Simulation summary

When the (100) surface of InGa4P2As3 (I-4m2) (4.0 Å film) is calculated with PBEsol, the CBM depth below vacuum is 3.83 eV. We ran PBEsol on tetragonal lead germanide PbGe3 (I-42d, tetragonal) and found that its E_form is 0.16 eV atom⁻¹. When the (11-20) surface of Mg4Pt2PdAg (R-3m) (11.2 Å film) is calculated with r2SCAN, the surface formation energy is 1.17 J m⁻². When rhombohedral potassium thulium sulfide KTmS2 (R-3m, rhombohedral) is calculated with PBEsol+SOC, the magnetic moment per atom is 0.44 μB/atom. When the (100) surface of AgHg2AlSe4 (I-42m) (6.0 Å film) is calculated with rMS-RPBEl, the CBM depth below vacuum is 3.83 eV. We ran HISS+SOC on an ultrathin sheet of triclinic Te2O3F2 (P-1, triclinic) (1 ML) and found that its calculated minimum direct energy gap is 5.558 eV. When La3Ru (Pnma) is calculated with AM05, the density of states N(E) averaged over approximately E_F ± 0.4 eV is 1.139 states/eV per atom. We ran LDA on Zn substituting for Ni (Zn(Ni)) in cubic intermetallic WNiAl2 (Fm-3m, cubic) (1/8 substitution) and found that its density of states N(E) averaged over approximately E_F ± 0.4 eV is 0.768 states/eV per atom.